Calculated properties

With AM05, we obtain for the (10-10) surface of NiAs-type MgTe in P63/mmc (18.3 Å film) an ionisation energy of 5.56 eV.
With PBE, we obtain for NaAgTiWO6 in R3 a highest Γ-point phonon frequency of the simulation cell of 888.3 cm⁻¹, an alloy formation enthalpy from the R3 parent compounds Na2TiWO6 and Ag2TiWO6 of 0.208 meV/atom, a G_H of 28.94 GPa, an E_Hill of 80.10 GPa, a C11 of 195.7 GPa and a C12 of 96.16 GPa.